* a-InGaZnO4 functionalized with OH at 6.9 groups/nm², surface Ga atom (bonded to 4 O, and to N of the adsorbate; 0.8 Å below the adsorbate-free surface's top heavy atom) beside intact adsorbed Hf(NMe2)4, adsorption density 0.86 nm⁻²: PBEsol ΔSCF on r²SCAN+rVV10 geometries (remark: its lab check passed, but had no case like this; one small patch, and a learned potential made the glass; the surface is metastable, as it has a lower form) core-level Ga 2p3/2 binding-energy shift (relative to the substrate's own line) 0.04 eV
* isolated neutral Ca–Sr atom pair, lowest-energy state found, separate α and β spatial orbitals: scalar-relativistic r²SCAN net number of unpaired spins (0.25 Å apart) 2, net number of unpaired spins (0.3 Å apart) 2, net number of unpaired spins (0.35 Å apart) 2, net number of unpaired spins (0.4 Å apart) 0.00, net number of unpaired spins (0.45 Å apart) 0.00, net number of unpaired spins (0.5 Å apart) 0.00
* fully passivated Ge(100)-2×1 with one OH on each dimer atom along one side of the row and one H on each along the other, band of the Ge-H stretch of GeH bonded to three Ge (one mode per cell) at the reacting site before the step O-H* + Hf(NMe2)4 → O-Hf(NMe2)3* + HNMe2, cell area 1.3 nm²: r²SCAN+rVV10 mean length of the stretching bonds 1.539 Å, Cartesian force constant between the bond's two atoms (along the bond) 15.2 eV/Å²
* Ge2Re (No. 12), structure optimized with r2SCAN, axes chosen so that a > c > b: HSE06 mean Fermi velocity 2.82 ×10⁵ m/s
* wz-AlN:Mg,Ti with 16.7% Mg and 16.7% Ti as percentages of all cation sites, (0001)-oriented film at -2% biaxial strain, single Al32Mg8Ti8N48 special quasirandom structure: r²SCAN+rVV10 (remark: this method missed its lab check) electromechanical coupling kt² 5.5 %
* a shorted capacitor of tetragonal (P4mm) PbTiO3 (001) between Pt(001) electrodes, 17 cation planes thick, ending in TiO2, at -3% biaxial strain, fcc Pt strained to fit the film, abrupt single-domain model: r²SCAN+rVV10 (remark: not checked against measurements) out-of-plane polarization in the film's middle as a share of the bulk's 102 %
* gas-phase reaction [Sc(OSiMe3)3]2 → 2 Sc(OSiMe3)3: a collision-limit estimate on ωB97M(2)//PBE0-D3(BJ) (remark: not checked against measurements) log10 of an upper bound on the high-pressure rate constant in s⁻¹ (200 °C) -8.9, log10 of an upper bound on the high-pressure rate constant in s⁻¹ (300 °C) -2.9, log10 of an upper bound on the high-pressure rate constant in s⁻¹ (400 °C) 1.3
* conversion of singlet distorted octahedral [TaO(OH)3(H2O)2] to singlet trigonal bipyramidal [Ta(OH)5] in aqueous solution, atom balance closed with H2O(liq): LC-ωPBE-D3(BJ)/SMD//B3LYP-D4 with no outer waters (remark: not checked against measurements) standard Gibbs energy change at 25 °C -0.5 kJ/mol
* amorphous indium gallium zinc oxide with an atomic ratio of In:Ga:Zn = 2:1:2, O atom (of a hydroxyl; neighbours Zn at 1.93 Å (which has 4 O), Zn at 2.07 Å (4 O), In at 2.43 Å (5 O); H at 0.979 Å; 0.98 Å from the defect) at interstitial H (charge +1; as a hydroxyl; nearest metals Zn at 2.4 Å, Zn at 2.5 Å, In at 2.8 Å, Ga at 3.0 Å and In at 3.1 Å), broadened by 1 eV, energy scale aligned to the experimental peak of ZnO: r²SCAN with half a core hole (remark: such values missed their lab check; a learned potential made the glass) onset of the O K-edge absorption (where the cross-section reaches 0.25 Mb) 533.68 eV, centroid of the O K-edge absorption (over 528 to 548 eV) 539.81 eV, peak energy of the O K-edge absorption (1st of 2 peaks) 536.8 eV, peak energy of the O K-edge absorption (2nd of 2 peaks) 539.3 eV
* homoepitaxial Ru adatom at the A step of Ru(0001) (square microfacet, Ta in every third edge site): transition-state theory on RPBE with PBEsol's prefactor (remark: the same calculation in r2SCAN+rVV10 missed its lab check on barriers; the added element's arrangement is assumed) rate per path of descending the step by a hop (25 °C) 0.00033 s⁻¹, rate per path of descending the step by a hop (100 °C) 0.55 s⁻¹, rate per path of descending the step by a hop (250 °C) 2600 s⁻¹, rate per path of descending the step by a hop (400 °C) 280000 s⁻¹
* one W atom on free-standing monolayer InSe with one Se vacancy in the upper face: rev-vdW-DF2 on r²SCAN+rVV10 geometries (remark: not checked against measurements; may not be converged; the highest hop lies on one face, not in the crossing; assumes that the spin changes freely; leaving the opening costs more) barrier to pass through the sheet from its deepest site 2.90 eV
* polar orthorhombic (Pca2_1) Hf0.5Zr0.5O2, La on 6.25% of cation sites, Si on 3.12% of cation sites, compensating O vacancies on 1.56% of O sites, 0 GPa, one Zr15Hf14La2SiO63 quasirandom supercell, spatially uniform +P to −P switching, tetragonal pathway: r²SCAN+rVV10 (remark: not checked against measurements; includes an atom's hop to another site) switching barrier 37.6 meV per formula unit, energy of the reversed state relative to the start, with the dopants left in place -10.7 meV per formula unit, spontaneous polarization (half the charge switched along c) 45.7 μC/cm²
* amorphous indium gallium zinc oxide with an atomic ratio of In:Ga:Zn = 2:1:1, O atom (bonded to 3 In at 2.01 to 2.12 Å), defect-free quenched configuration #1: r²SCAN with semicore states (remark: such values missed their lab check; a learned potential made the glass) quadrupole coupling C_Q of ¹⁷O 4.99 MHz
* gas-phase ion-pair formation e⁻ + LaCl2(OiPr) → LaCl2⁺ + OiPr⁻ + e⁻: ωB97M-V//ωB97X-D3(BJ) (remark: not checked against measurements) thermochemical threshold energy at 0 K 9.25 eV
* amorphous indium gallium zinc oxide with an atomic ratio of In:Ga:Zn = 1:1:4, Zn atom (bonded to 5 O; 3.89 Å from the defect) at interstitial H (charge -1; as H on metal; nearest metals Zn at 1.6 Å, Zn at 1.8 Å, In at 2.9 Å, Zn at 3.0 Å and In at 3.3 Å): HSE06 on r²SCAN geometries (remark: such values missed their lab check; a learned potential made the glass; usually not the lowest form at this charge) quadrupole coupling C_Q of ⁶⁷Zn -17.9 MHz
* the reaction Mo(CH2CHCH2)Cp(CO)* → Mo(CH2CHCH2)(Cp)* + CO* on Mo(110): harmonic transition-state theory on rev-vdW-DF2 (remark: this method missed its lab check on barriers) log10 of the forward rate constant in s⁻¹ (200 °C) 5.1, log10 of the forward rate constant in s⁻¹ (300 °C) 6.4, log10 of the forward rate constant in s⁻¹ (400 °C) 7.4, log10 of the backward rate constant in s⁻¹ (300 °C, per site at unit coverages) 7.6
* Ba2Bi (I4/mmm), r2SCAN structure: r2SCAN (remark: without dispersion, so weakly bound layers or chains may lie too far apart) ballistic conductance per area (across the (001) plane) 0.0315 ×10¹⁵ S/m², ballistic conductance per area (across the (100) plane) 0.169 ×10¹⁵ S/m², ballistic conductance per area (across the (110) plane) 0.153 ×10¹⁵ S/m², ballistic conductance per area (across the (101) plane) 0.163 ×10¹⁵ S/m², ballistic conductance per area (across the (111) plane) 0.151 ×10¹⁵ S/m²
* wurtzite-structure (B4) CoO(0001) with 5.7 bridging OH per nm², standing in for the native oxide of cobalt, reaction Mo(CO)6 → Mo(CO)5* + CO, 1.40 nm² supercell: r²SCAN+rVV10 length of the new Mo-O bond in the product 2.31 Å
* adsorbate-free Si(001)-(2×1), reaction Te (adatom) + Si (top layer) → Te (top layer) + Si (adatom) (an adatom's exchange into the top layer), 2.36 nm² surface cell: r²SCAN+rVV10 zero-point correction to the reaction energy -0.03 eV
* the gas-phase dissociation HfMeCl3 → HfCl3 + CH3: PBE0-D3(BJ)//ωB97X-D3(BJ) (remark: not checked against measurements) bond dissociation energy at 0 K 3.31 eV
* baddeleyite-type hafnium oxide, Ru_{i} defect, charge +2, spin 1, about Ci symmetry, nucleus: Ru with 4 O at 2.00 Å and 2 Hf at 2.56 to 2.57 Å, part of the defect and with the most spin: HSE06 (remark: the ground state is unsure) net spin on the atom (in its Voronoi cell) 1.640 electrons, net s spin on the atom (in its PAW sphere) 0.026 electrons, net p spin on the atom (in its PAW sphere) 0.004 electrons, net d spin on the atom (in its PAW sphere) 1.506 electrons
* the gas-phase dissociative ionization e⁻ + GeF4(NHMe2) → GeF4 + HNMe2⁺ + 2 e⁻: B2GP-PLYP-D3(BJ)//ωB97X-D3(BJ) (remark: not checked against measurements) thermochemical threshold energy at 0 K 9.17 eV
* amorphous indium gallium zinc oxide with an atomic ratio of In:Ga:Zn = 1:3:2, O atom (neighbours Ga at 1.85 Å (which has 4 O), Ga at 1.88 Å (4 O), In at 2.12 Å (5 O); 2.57 Å from the defect) at an O vacancy (charge 0; the missing O was bonded to 1 In, 1 Ga and 1 Zn; nearest metals Zn at 1.5 Å, Ga at 1.6 Å, In at 2.5 Å, Ga at 3.1 Å and Ga at 3.1 Å), broadened by 1 eV, energy scale aligned to the experimental peak of ZnO: LAK with a full core hole on r²SCAN geometries (remark: such values missed their lab check; a learned potential made the glass) onset of the O K-edge absorption (where the cross-section reaches 0.25 Mb) 531.95 eV, centroid of the O K-edge absorption (over 528 to 548 eV) 538.67 eV, peak energy of the O K-edge absorption (1st of 4 peaks) 533.4 eV, peak energy of the O K-edge absorption (2nd of 4 peaks) 535.2 eV, peak energy of the O K-edge absorption (3rd of 4 peaks) 537.7 eV, peak energy of the O K-edge absorption (4th of 4 peaks) 547.3 eV
* silver (Ag) (No. 225), osmium on a silver site at a coherent twin boundary (CTB) on (111): r2SCAN magnetic moment of Os (far from the fault) 0.87 μB